Computed values

With transition-state theory on optB88-vdW//r2SCAN+rVV10, we obtain for the reaction Ru(chd)(CO)2* + H2 → RuH(CO)2(chd·H)* (and then RuC8H10O2 leaves to the gas) on TiN(111), with a full layer of O in the places of the next N, and H on one O in three, carrying the product of Ru(chd)(CO)3 → Ru(chd)(CO)2* + CO (at a gas pressure of 10 Pa, in a 0.93 nm² simulation cell) (remark: not checked against measurements; a higher saddle may lie on the way; an unconfirmed saddle; from a constrained structure, not a true saddle) a log10 of the rate constant of the reaction from the adsorbed state in s⁻¹ (250 °C) of 6.7.
With transition-state theory on rev-vdW-DF2//r2SCAN+rVV10, we obtain for the reaction [C4H7O]* + Ru(tmm)(CO)3 → [C4H7O]Ru(tmm)(CO)2* + CO (Ru(tmm)(CO)3 = tricarbonyl(trimethylenemethane)ruthenium) at a full inhibitor layer of butanal (bound by butanal → C4H7O* + ½ H2; 5.9 per nm²), less one molecule per cell, on bare Mo(110) (1.54 nm² cell, gas at 10 Pa) (remark: not checked against measurements; from a constrained structure, not a true saddle; with estimated vibrations) a log10 of the rate constant of the reaction from the adsorbed state in s⁻¹ (250 °C) of -16.2.
Calculations on tricarbonyl(trimethylenemethane)ruthenium adsorbed on a full inhibitor layer of aniline (bound by aniline → C6H6N* + H*; 2.7 per nm²) on unpassivated a-Al2O3 slab without adsorbates (1.11 nm² supercell) with rev-vdW-DF2//r2SCAN+rVV10 (remark: not checked against measurements; one patch of a glass that a learned potential made) yield a molecular adsorption energy (negative if bound) of -0.87 eV.
With transition-state theory on r2SCAN+rVV10, we obtain for the reaction MoCl5 → MoCl4* + Cl* at a full inhibitor layer of (dimethylamino)trimethylsilane (bound by SiMe3(NMe2) → SiC5H14N* + H*; 2.7 per nm²) on bare CoSi2(111) slab with a Si-Co-Si top trilayer (at a gas pressure of 10 Pa, in a 1.10 nm² simulation cell) (remark: not checked against measurements; from a constrained structure, not a true saddle; includes a rearrangement of the surface; other bonds change too; the adsorbed precursor is ionized, so this holds only at about one per cell; the inhibitors move aside, over an unknown barrier; the product can fall back, so it assumes a further step that takes 1 s; the top may be a constrained point on the way into the layer; with estimated vibrations) a log10 of the net rate per site in s⁻¹, ignoring competing reactions (250 °C) of 4.1, a log10 of the net rate per site in s⁻¹, ignoring competing reactions (400 °C) of 3.7 and a log10 of the net rate per site in s⁻¹, ignoring competing reactions (550 °C) of 0.7.
Calculations on the reaction Si(OH)(OtBu)3 → C12H27O4Si* + H* (by O-H scission; Si(OH)(OtBu)3 = tris(tert-butoxy)(hydroxy)silane) at a full inhibitor layer of butanethiol (bound by BuSH → C4H9S* + ½ H2; 5.7 per nm²), less one molecule per cell, on bare Ru(0001) (1.57 nm² cell, gas at 10 Pa) with transition-state theory on rev-vdW-DF2//r2SCAN+rVV10 (remark: not checked against measurements; a structure isn't fully relaxed; a surface atom is drawn up, over an unknown barrier; from a constrained structure, not a true saddle; the final products' energy is unknown; the inhibitors move aside, over an unknown barrier; with estimated vibrations) yield a log10 of the net rate per site in s⁻¹, ignoring competing reactions (150 °C) of -69.6, a log10 of the net rate per site in s⁻¹, ignoring competing reactions (250 °C) of -56.7 and a log10 of the net rate per site in s⁻¹, ignoring competing reactions (350 °C) of -48.0.
Calculations on the reaction [C6H5O3P]H* + Ru(EtCp)2 → [C6H5O3P]Ru(EtCp)* + EtCpH (Ru(EtCp)2 = bis(ethylcyclopentadienyl)ruthenium) at a full inhibitor layer of phenylphosphonic acid (bound by PhPO3H2 + OH* → PC6H6O3* + H2O; 3.4 per nm²), less one molecule per cell, on amorphous SiO2 with 4.1 OH/nm² (at a gas pressure of 10 Pa, in a 1.45 nm² simulation cell) with transition-state theory on HSE06-D3(BJ)//r2SCAN+rVV10 (remark: not checked against measurements; an unconfirmed saddle; one patch of a glass that a learned potential made; the separated products may be too high; the slab has a lower form; with estimated vibrations) yield a log10 of the net rate per site in s⁻¹, ignoring competing reactions (150 °C) of -28.0, a log10 of the net rate per site in s⁻¹, ignoring competing reactions (250 °C) of -23.3 and a log10 of the net rate per site in s⁻¹, ignoring competing reactions (350 °C) of -20.1.
Calculations on the reaction Si-H* + Hf(MeCp)2Me(OMe) → Si-Hf(MeCp)2(OMe)* + CH4 (Hf(MeCp)2Me(OMe) = methoxo(methyl)bis(methylcyclopentadienyl)hafnium) on 4H-SiC(0001) surface with each outermost Si atom capped by a single H (0.98 nm² supercell) with HSE06-D3(BJ)//r2SCAN+rVV10 with a ωB97M-V cluster correction (remark: r2SCAN+rVV10 missed its lab check on barriers; a lower path may exist; on the hexagonally stacked one of this polytype's two terraces) yield a transition-state energy (relative to the separated reactants) of 1.99 eV.
With r2SCAN+rVV10, we obtain for MoO2Cl2 adsorbed on a full inhibitor layer of aniline (bound by aniline → C6H6N* + H*; 1.7 per nm²) on unpassivated a-HfO2 slab without adsorbates (1.19 nm² supercell) (remark: one patch of a glass that a learned potential made) a shortest distance from the molecule's O to an inhibitor's H of 2.20 Å, a shortest distance from the molecule's Cl to the surface's Hf of 2.67 Å, a shortest distance from the molecule's Mo to the surface's O of 1.98 Å, a height of the precursor's Mo above the undisturbed layer's top heavy atom of -1.0 Å and a net Bader charge of the adsorbed molecule of -0.21 e.
Calculations on the reaction [C4H9S]* + HfCp(OMe)3 → OMe* + [C4H9S]Hf(C5H5)(OMe)2 (HfCp(OMe)3 = (cyclopentadienyl)trimethoxohafnium) at a full inhibitor layer of butanethiol (bound by BuSH → C4H9S* + ½ H2; 6.1 per nm²), less one molecule per cell, on clean Cu(111) (1.48 nm² supercell) with rev-vdW-DF2//r2SCAN+rVV10 (remark: not checked against measurements; from a constrained structure, not a true saddle) yield a transition-state energy (relative to the separated reactants) of 2.83 eV and an activation barrier (from the adsorbed state) of 3.50 eV.
With r2SCAN+rVV10, we obtain for the reaction Ru(acac)2(CO)2 → RuC12H14O6* (in which the surface's Si-N bond parts; Ru(acac)2(CO)2 = bis(acetylacetonato)dicarbonylruthenium) on non-crystalline Si3N4 with 4.3 surface NH2 and 4.3 surface NH per square nanometer (2.33 nm² supercell) (remark: one patch of a glass that a learned potential made; the slab has a lower form) a O-Si distance at the transition state (a bond that the reaction forms) of 2.37 Å, a C-N distance at the transition state (a bond that the reaction forms) of 1.53 Å, a Si-N distance at the transition state (a bond that the reaction breaks) of 1.92 Å and a lower bound on the transition state's imaginary frequency of 151 cm-1.
With r2SCAN+rVV10, we obtain for the reaction [C2H3O2]* + MoO2Cl2 → Cl* + [C2H3O2]MoO2Cl* at a full inhibitor layer of acetic acid (bound by AcOH + OH* → C2H3O2* + H2O; 4.1 per nm²), less one molecule per cell, on a-MoO3 with 4.1 OH/nm² (Mo native oxide model) (1.46 nm² supercell) (remark: not checked against measurements; a structure isn't fully relaxed; one patch of a glass that a learned potential made; the reference layer relaxed to a lower form) a reaction energy (from the separated reactants to the adsorbed products) of -0.70 eV.
Calculations on the reaction WF6 → WF5* + F* at a full inhibitor layer of butanethiol (bound by BuSH → C4H9S* + ½ H2; 6.1 per nm²), less one molecule per cell, on clean W(110) (at a gas pressure of 10 Pa, in a 1.48 nm² simulation cell) with transition-state theory on rev-vdW-DF2//r2SCAN+rVV10 (remark: not checked against measurements; a lower path may exist; from a constrained structure, not a true saddle; the inhibitors move aside, over an unknown barrier; the product can fall back, so it assumes a further step that takes 1 s; the reference layer relaxed to a lower form; the top may be a constrained point on the way into the layer; with estimated vibrations) yield a log10 of the net rate per site in s⁻¹, ignoring competing reactions (250 °C) of 3.2, a log10 of the net rate per site in s⁻¹, ignoring competing reactions (400 °C) of 1.1 and a log10 of the net rate per site in s⁻¹, ignoring competing reactions (550 °C) of -1.4.
With transition-state theory on rev-vdW-DF2//r2SCAN+rVV10, we obtain for MoF6 adsorbed on rutile SnO2(110), hydroxylated (terminal OH: 4.7 nm⁻², bridging OH: 4.7 nm⁻²) (1.29 nm² supercell) (remark: not checked against measurements; includes a surface proton's move; sensitive to the slab's thickness) a Arrhenius activation energy of molecular desorption (250 °C) of 0.79 eV, a log10 of the rate constant of molecular desorption in s⁻¹ (150 °C) of 8.0, a log10 of the rate constant of molecular desorption in s⁻¹ (250 °C) of 9.8, a log10 of the rate constant of molecular desorption in s⁻¹ (350 °C) of 11.1 and a log10 of the rate constant of molecular desorption in s⁻¹ (450 °C) of 11.9.
Calculations on the reaction O-H* + Ru(dmbd)(CO)3 → O-Ru(CO)3(dmbd·H)* (Ru(dmbd)(CO)3 = tricarbonyl(2,3-dimethylbutadiene)ruthenium) on amorphous Si2N2O with 1.7 NH2, 3.4 OH and 3.4 NH per nm² (1.18 nm² cell, gas at 10 Pa) with transition-state theory on HSE06-D3(BJ)//r2SCAN+rVV10 (remark: r2SCAN+rVV10 missed its lab check on sticking probabilities; its edge-sharing tetrahedra may be unusually reactive; one patch of a glass that a learned potential made; the slab has a lower form; with estimated vibrations) yield a log10 of the rate constant of the reaction from the adsorbed state in s⁻¹ (250 °C) of -6.7.
With transition-state theory on ωB97M-V//r2SCAN+rVV10, we obtain for the reaction Ru(acac)2(CO)2 → RuC12H14O6* (in which its C bonds to the surface's O; Ru(acac)2(CO)2 = bis(acetylacetonato)dicarbonylruthenium) on hydroxylated m-ZrO2(-111) slab carrying 4.5 bridging OH per nm² (at a gas pressure of 10 Pa, in a 1.33 nm² simulation cell) (remark: r2SCAN+rVV10 missed its lab check on sticking probabilities; crowded by its periodic images; includes a rearrangement of the surface; the adsorbed molecule has a nearly broken bond; the saddle may be that of another motion; with estimated vibrations) a log10 of the rate constant of the reaction from the adsorbed state in s⁻¹ (250 °C) of -12.6.
Calculations on H2 adsorbed on MoCl5-reacted amorphous WO3 (4.1 OH/nm², tungsten native-oxide model), i.e. after O-H* + MoCl5 → O-MoCl4* + HCl (1.46 nm² supercell) with transition-state theory on rev-vdW-DF2//r2SCAN+rVV10 (remark: not checked against measurements; one patch of a glass that a learned potential made; the precursor's own reaction is doubtful) yield a log10 of the rate constant of molecular desorption in s⁻¹ (150 °C) of 12.0, a log10 of the rate constant of molecular desorption in s⁻¹ (250 °C) of 11.9, a log10 of the rate constant of molecular desorption in s⁻¹ (350 °C) of 11.8 and a log10 of the rate constant of molecular desorption in s⁻¹ (450 °C) of 11.7.